Computed values

With r²SCAN, we obtain for Hg₃ZnSeS₂Te in Cm an atomic volume of 27.3 Å³ per atom.
Calculations on HfCo₂Au in P4/mmm with r²SCAN yield a lattice parameter a of 3.962 angstrom, a lattice parameter c of 3.610 angstrom, a density of 14.46 g/cm3, a mean nearest-neighbour distance of 2.680 angstrom and a mean interatomic distance between gold and its 12 nearest neighbouring atoms of 2.720 angstrom.
Calculations on TiZn₂Sb in I4̄m2 with M06-SX yield an electronic DOS in a window of about ±0.2 eV centered on the Fermi energy of 0.293 states/eV per atom and an average Fermi velocity of 6.709 10⁵ m/s.
Calculations on BaPtNiAs₂ in I4̄m2 with SevenNet-0 (machine-learned potential) (remark: without LO-TO splitting) yield a maximum zone-center phonon frequency (no LO-TO splitting) of 196 cm⁻¹.